First-principles data

Calculations on V₂NbC (Cmcm) with r²SCAN yield a mean ε2 over 800–2500 nm (interband only, no Drude term) of 37.

With r²SCAN, we obtain for MoWGe₄ (P4/mmm) a mean ε2 over 800–2500 nm (interband only, no Drude term) of 5.0.

Calculations on Pt₇La₃Si₄ (C2/m) with r²SCAN yield a mean ε2 over 800–2500 nm (interband only, no Drude term) of 34.

Calculations on Pd8InBi2 (Immm) with r²SCAN yield a mean ε2 over 800–2500 nm (interband only, no Drude term) of 43.

Calculations on IrSc₆Sb₂ (P6̄2m) with r²SCAN yield a mean ε2 over 800–2500 nm (interband only, no Drude term) of 29.

With r²SCAN, we obtain for Zr2Ni4InAl (P-3m1) a mean ε2 over 800–2500 nm (interband only, no Drude term) of 24.

With r²SCAN, we obtain for Sn₅Rh₃Y₂ (Cmc2₁) a mean ε2 over 800–2500 nm (interband only, no Drude term) of 26.

Calculations on Sc₆GeSe₅ (C2/m) with r²SCAN yield a mean ε2 over 800–2500 nm (interband only, no Drude term) of 7.6.